- triclinic VOIBr2 (P-1): r2SCAN+rVV10 magnetic moment per atom 0.0 Bohr magnetons per atom